Formula; System; Method; Remark; Ionisation energy of occupied level 1, counted from the highest, degenerate levels grouped [eV]; Ionisation energy of occupied level 2, counted from the highest, degenerate levels grouped [eV]; Ionisation energy of occupied level 3, counted from the highest, degenerate levels grouped [eV]; Ionisation energy of occupied level 4, counted from the highest, degenerate levels grouped [eV]; Ionisation energy of occupied level 5, counted from the highest, degenerate levels grouped [eV]; Ionisation energy of occupied level 6, counted from the highest, degenerate levels grouped [eV]
gaseous CoH(CO)4; name: tetracarbonylhydridocobalt; G0W0@ωB97X-D3(BJ)//ωB97X-D3(BJ); not checked against measurements; 8.6; 10.0; 11.5; 15.2; 15.2; 16.1